{"formula": "Au1 Cl1 S2", "sg": "No. 20", "xc": "rev-vdW-DF2", "calculated minimum vertical band gap [eV]": 1.008}
{"formula": "Ir1 Mn1 Zn4", "sg": "No. 12", "xc": "r²SCAN", "magnetic moment per atom [μB/atom]": 0.00}